* loss of one O atom from adsorbed CFO to the Ir(111) surface, leaving CF* and O*: harmonic transition-state theory on r2SCAN+rVV10//rev-vdW-DF2 (remark: the same calculation in rev-vdW-DF2 missed its lab check on barriers) log10 of the forward rate constant in s⁻¹ at 200 °C -6.8, log10 of the forward rate constant in s⁻¹ at 300 °C -3.4, log10 of the forward rate constant in s⁻¹ at 400 °C -1.0, log10 of the reverse rate constant in s⁻¹ at 300 °C, per site at unit coverages -3.2
* surface step CH2C(O)CHCHC(CC)CC* + O* → CH2C(O)CHCC(CC)CC* + OH* on the (10-11) face of ruthenium: harmonic transition-state theory on rev-vdW-DF2 (remark: this method missed its lab check on barriers) log10 of the forward rate constant in s⁻¹ at 200 °C, per site at unit coverages -7.7, log10 of the forward rate constant in s⁻¹ at 300 °C, per site at unit coverages -4.0, log10 of the forward rate constant in s⁻¹ at 400 °C, per site at unit coverages -1.4, log10 of the reverse rate constant in s⁻¹ at 300 °C, per site at unit coverages 1.0
* the reaction cyclo[CCHCH(O)CHCH]* + O* → cyclo[CCCH(O)CHCH]* + OH* on Mo(321): harmonic transition-state theory on r2SCAN+rVV10//rev-vdW-DF2 (remark: the same calculation in rev-vdW-DF2 missed its lab check on barriers) log10 of the forward rate constant in s⁻¹ at 200 °C, per site at unit coverages -2.9, log10 of the forward rate constant in s⁻¹ at 300 °C, per site at unit coverages 0.0, log10 of the forward rate constant in s⁻¹ at 400 °C, per site at unit coverages 2.0, log10 of the reverse rate constant in s⁻¹ at 300 °C, per site at unit coverages -1.2
* reaction TiH(N(CH3)2)2Cl* + H* → Ti(N(CH3)2)2Cl* + H2* on Al-terminated γ-TiAl(110): harmonic transition-state theory on RPBE//rev-vdW-DF2 (remark: the saddle is only one stage's, and another may be higher; DFT didn't follow the whole path) log10 of the forward rate constant in s⁻¹ at 200 °C, per site at unit coverages -1.9, log10 of the forward rate constant in s⁻¹ at 300 °C, per site at unit coverages 0.5, log10 of the forward rate constant in s⁻¹ at 400 °C, per site at unit coverages 2.3, log10 of the reverse rate constant in s⁻¹ at 300 °C, per site at unit coverages 2.8
* Langmuir-Hinshelwood step O* + C5H5* → OH* + cyclo[CCHCHCHCH]* on the (111) facet of Rh: harmonic transition-state theory on r2SCAN+rVV10//rev-vdW-DF2 (remark: the same calculation in rev-vdW-DF2 missed its lab check on barriers; the slab's lower magnetic state isn't used) log10 of the forward rate constant in s⁻¹ at 200 °C, per site at unit coverages -4.6, log10 of the forward rate constant in s⁻¹ at 300 °C, per site at unit coverages -1.4, log10 of the forward rate constant in s⁻¹ at 400 °C, per site at unit coverages 0.8, log10 of the reverse rate constant in s⁻¹ at 300 °C, per site at unit coverages 5.9
* CH3C(ads) → CH2C(ads) + H(ads) on hexagonal MoSi2(10-11) (Si termination): harmonic transition-state theory on rev-vdW-DF2 (remark: this method missed its lab check on barriers) log10 of the forward rate constant in s⁻¹ at 200 °C 9.4, log10 of the forward rate constant in s⁻¹ at 300 °C 9.9, log10 of the forward rate constant in s⁻¹ at 400 °C 10.3, log10 of the reverse rate constant in s⁻¹ at 300 °C, per site at unit coverages 8.2
* COOH(ads) → CO(ads) + OH(ads) on Mo3Si(110) with Si termination: harmonic transition-state theory on optB88-vdW//rev-vdW-DF2 (remark: the same calculation in rev-vdW-DF2 missed its lab check on barriers; the saddle is mainly another motion than the bond's breaking) log10 of the forward rate constant in s⁻¹ at 200 °C 7.9, log10 of the forward rate constant in s⁻¹ at 300 °C 8.9, log10 of the forward rate constant in s⁻¹ at 400 °C 9.6, log10 of the reverse rate constant in s⁻¹ at 300 °C, per site at unit coverages -3.6
* the reaction Rh(CH2CHCH2)* → Rh* + CH2CHCH2* on Al/Rh-terminated RhAl(110): harmonic transition-state theory on optB88-vdW//rev-vdW-DF2 (remark: the same calculation in rev-vdW-DF2 missed its lab check on barriers; DFT didn't follow the whole path) log10 of the forward rate constant in s⁻¹ at 200 °C 2.6, log10 of the forward rate constant in s⁻¹ at 300 °C 4.4, log10 of the forward rate constant in s⁻¹ at 400 °C 5.7, log10 of the reverse rate constant in s⁻¹ at 300 °C, per site at unit coverages 7.2